First-principles data

Calculations on TiTaNb₂N₄ (No. 156) ((0001) in-plane biaxial strain of +1.5%) with r2SCAN+D3(BJ) yield a mean density of states in a window of roughly ±0.2 eV centred on E_F of 0.288 states/eV per atom, an energy difference ΔE with respect to the unstrained lattice of 10.73 meV atom⁻¹ and a ⟨σ_∥⟩ (tension positive) of 10.80 GPa.

With revTPSS, we obtain for Ti3Zn (Pmm2) a mean density of states in a window of roughly ±0.2 eV centred on E_F of 0.992 states/eV per atom and a Fermi velocity averaged over the Fermi surface of 1.519 10⁵ m/s.

Calculations on CaCu₂Ge₂ (No. 139) with PBE yield a mean density of states in a window of roughly ±0.2 eV centred on E_F of 0.319 states/eV per atom.

With PBEsol, we obtain for PdRuSi (P-62m) a mean density of states in a window of roughly ±0.2 eV centred on E_F of 0.921 states/eV per atom, a spin polarization ratio near the Fermi energy of -7.05 % and a max. atomic spin moment m_s of 0.180 μ_B.

With LDA, we obtain for ordered Co₂Hf₀.₅Zr₀.₅Si₂ (No. 123) (+3.6% strain applied along the [110] axis) a mean density of states in a window of roughly ±0.2 eV centred on E_F of 0.651 states/eV per atom.

With SCAN, we obtain for PbCdS₂ (No. 123) (under an applied pressure of 1.5 GPa) a mean density of states in a window of roughly ±0.2 eV centred on E_F of 0.102 states/eV per atom.

With PBE, we obtain for L12 NaPb₃ a mean density of states in a window of roughly ±0.2 eV centred on E_F of 0.530 states/eV per atom, a polycrystalline shear modulus in the Voigt-Reuss-Hill approximation of 11.67 GPa, a Hill-averaged Young's modulus of 31.35 GPa, an elastic constant C11 of 44.05 GPa, an elastic constant C12 of 27.93 GPa and an elastic constant C44 of 14.96 GPa.

With optB86b-vdW, we obtain for ScTaS₂ (No. 164) ((11-20) biaxial strain, ε_∥ = +4.5%, ε_⊥ = 0) (remark: doubtful) a mean density of states in a window of roughly ±0.2 eV centred on E_F of 0.309 states/eV per atom and a Fermi velocity averaged over the Fermi surface of 2.847 10⁵ m/s.

Calculations on PbGa₂Te₄ (No. 119) with PBEsol yield a mean density of states in a window of roughly ±0.2 eV centred on E_F of 0.643 states/eV per atom.

With PBE, we obtain for BaNiSTe (No. 25) (remark: doubtful: the average over energy may be far from the value at the Fermi level itself, and can even change the other way) a mean density of states in a window of roughly ±0.2 eV centred on E_F of 0.595 states/eV per atom.

With PBE, we obtain for Ti₂CdP₂ (No. 99) (under an applied pressure of 10 GPa) a mean density of states in a window of roughly ±0.2 eV centred on E_F of 0.867 states/eV per atom.

Calculations on NbZrO₄ (No. 115) ((110) in-plane biaxial strain of -1%) with PBE yield a mean density of states in a window of roughly ±0.2 eV centred on E_F of 0.647 states/eV per atom, an energy difference ΔE with respect to the unstrained lattice of 2.463 meV atom⁻¹ and a ⟨σ_∥⟩ (tension positive) of -3.447 GPa.

Calculations on TiTaN₂ (No. 164) (under an applied pressure of 15 GPa) with PBE yield a mean density of states in a window of roughly ±0.2 eV centred on E_F of 0.515 states/eV per atom and a Fermi velocity averaged over the Fermi surface of 3.721 10⁵ m/s.

With r2SCAN+D4, we obtain for Li₂Be₂CTe (No. 99) a mean density of states in a window of roughly ±0.2 eV centred on E_F of 0.154 states/eV per atom.

With PBE, we obtain for VPd₃ (No. 139) (in the unit cell of MnPd₃) a mean density of states in a window of roughly ±0.2 eV centred on E_F of 1.048 states/eV per atom, a spin polarization ratio near the Fermi energy of 68.59 % and a max. atomic spin moment m_s of 1.110 μ_B.

Calculations on ordered PtSi₀.₂₅Ge₀.₇₅ (No. 6) ((100) in-plane biaxial strain of +1%) with LDA+SOC yield a mean density of states in a window of roughly ±0.2 eV centred on E_F of 0.281 states/eV per atom.

With PBEsol, we obtain for Mg3Au (P63/mmc) (+0.8% biaxial strain in the (0001) plane) a mean density of states in a window of roughly ±0.2 eV centred on E_F of 0.310 states/eV per atom, an energy difference ΔE with respect to the unstrained lattice of 1.107 meV atom⁻¹ and a ⟨σ_∥⟩ (tension positive) of 1.196 GPa.

With LDA, we obtain for Li₂Ta₂P₃Cl₃ (No. 38) a mean density of states in a window of roughly ±0.2 eV centred on E_F of 0.374 states/eV per atom.

With PBEsol, we obtain for CuGaSSe (No. 156) (uniaxial strain ∥ [0001]: +1.5%, transverse dimensions constant) a mean density of states in a window of roughly ±0.2 eV centred on E_F of 0.252 states/eV per atom, a Fermi velocity averaged over the Fermi surface of 2.379 10⁵ m/s, an energy difference ΔE with respect to the unstrained lattice of 1.914 meV atom⁻¹ and a σ_uniaxial (tensile > 0) of 2.110 GPa.

Calculations on Mo2RhPt (Pmm2) (+1.6% biaxial strain in the (100) plane) with r2SCAN yield a mean density of states in a window of roughly ±0.2 eV centred on E_F of 0.885 states/eV per atom.

Calculations on IrCu₂Al₆ (No. 10) (under an applied pressure of 12 GPa) with PBEsol yield a mean density of states in a window of roughly ±0.2 eV centred on E_F of 0.303 states/eV per atom.

With r2SCAN, we obtain for In₃Sn (No. 8) a mean density of states in a window of roughly ±0.2 eV centred on E_F of 0.309 states/eV per atom.

Calculations on Au₃CuSn₄ (No. 10) with LDA yield a mean density of states in a window of roughly ±0.2 eV centred on E_F of 0.332 states/eV per atom.

With r2SCAN, we obtain for a 2D form of MoZrTiS₆ a mean density of states in a window of roughly ±0.2 eV centred on E_F of 0.307 states/eV per atom, a spin polarization ratio near the Fermi energy of 97.57 % and a max. atomic spin moment m_s of 1.561 μ_B.